DFT results

Within LDA, MgCa2Se3 [Immm] (remark: doubtful: it includes the strain energy of another functional's geometry) is found to have an E_f of -1.80 eV atom⁻¹.

Within PBEsol, Ti2Ru [P-3m1] is found to have an E_f of -0.47 eV atom⁻¹.